Simulation summary

orthorhombic Al2Fe (Fddd), non-spin-polarized | r²SCAN | G 100 GPa | modulus of elasticity 249 GPa
BaCo2N2 (I4/mcm) | r²SCAN | G 30 GPa | modulus of elasticity 81 GPa
Ni3Pd5Cu4 (P4/mmm) | PBEsol | G 51 GPa | modulus of elasticity 141 GPa
Zr3Os4Zn (Im-3m) | r²SCAN | G 95.6 GPa | modulus of elasticity 250 GPa
orthorhombic CdIn2P2Te (Imm2) | r2SCAN+rVV10 | G 25 GPa | modulus of elasticity 65 GPa
orthorhombic Cs2O3Pb (Cmcm) | r2SCAN+rVV10 | G 14 GPa | modulus of elasticity 39 GPa
CdNiO2 (R-3m) | r²SCAN | G 68 GPa | modulus of elasticity 182 GPa
Na2Mn2S3 (C2/c) | r²SCAN | G 19 GPa | modulus of elasticity 49 GPa
triclinic B20P20Si (P1) | r²SCAN | G 168 GPa | modulus of elasticity 378 GPa
hexagonal Co3Fe3LiP4 (P-6m2) | r²SCAN | G 104 GPa | modulus of elasticity 261 GPa
tetragonal B2NiOs4Sc2W (P4/mbm) | PBEsol | G 147 GPa | modulus of elasticity 376 GPa
triclinic Cu3Fe8O16Zn (P1) | r2SCAN+U | G 66 GPa | modulus of elasticity 176 GPa